First-principles data

DFT (r2SCAN) predicts that cubic SiP2 has a mean Si Bader volume of 8.1 Å^3 and a mean P Bader volume of 19.4 Å^3.
DFT (r2SCAN) predicts that Co4MnSe8 (F-43m, no. 216) has a mean Co Bader volume of 10.4 Å^3, a mean Mn Bader volume of 14.2 Å^3 and a mean Se Bader volume of 24.6 Å^3.
DFT (r2SCAN) gives NbO2 (P-1, no. 2) a mean Nb Bader volume of 10.4 Å^3 and a mean O Bader volume of 13.9 Å^3.
DFT (r2SCAN) gives NiPd2Bi4 (C2/m, no. 12) a mean Ni Bader volume of 13.9 Å^3, a mean Pd Bader volume of 20.4 Å^3 and a mean Bi Bader volume of 27.2 Å^3.
DFT (r2SCAN) predicts that SrSbO2Br (Cmcm, no. 63) has a mean Sr Bader volume of 17.9 Å^3, a mean Sb Bader volume of 19.3 Å^3, a mean O Bader volume of 14.4 Å^3 and a mean Br Bader volume of 34.6 Å^3.
DFT (r2SCAN) gives Mg2MnIr5B2 (P4/mbm, no. 127) a mean Mg Bader volume of 5.1 Å^3, a mean Mn Bader volume of 9.5 Å^3, a mean Ir Bader volume of 19.4 Å^3 and a mean B Bader volume of 6.3 Å^3.
DFT (r2SCAN) gives Sc6AtO12 (R-3) a mean Sc Bader volume of 8.6 Å^3, a mean At Bader volume of 12.8 Å^3 and a mean O Bader volume of 13.4 Å^3.
DFT (r2SCAN) gives BiSc4N3 (P63/mmc) a mean Bi Bader volume of 30.8 Å^3, a mean Sc Bader volume of 9.9 Å^3 and a mean N Bader volume of 15.0 Å^3.
r²SCAN+rVV10 predicts that USCl9 (P212121, no. 19) has a mean U Bader volume of 17.2 Å^3, a mean S Bader volume of 13.8 Å^3 and a mean Cl Bader volume of 30.7 Å^3.
DFT (r2SCAN) predicts that CrPd12Ga3 (P4/mmm, no. 123) has a mean Cr Bader volume of 10.6 Å^3, a mean Pd Bader volume of 15.7 Å^3 and a mean Ga Bader volume of 12.0 Å^3.
r²SCAN+rVV10 predicts that Au2SiTe4 (I-42m) has a mean Au Bader volume of 27.5 Å^3, a mean Si Bader volume of 17.0 Å^3 and a mean Te Bader volume of 33.4 Å^3.
r²SCAN+rVV10 gives Eu2AgTe4 (P-4m2) a mean Ag Bader volume of 22.4 Å^3, a mean Eu Bader volume of 20.7 Å^3 and a mean Te Bader volume of 36.0 Å^3.